- AuCAs (space group P-1, triclinic): r2SCAN+rVV10 formation energy from the elements 0.06 eV per atom
- RbTiCdAs2 (space group Imma, orthorhombic): r²SCAN formation energy from the elements -0.66 eV per atom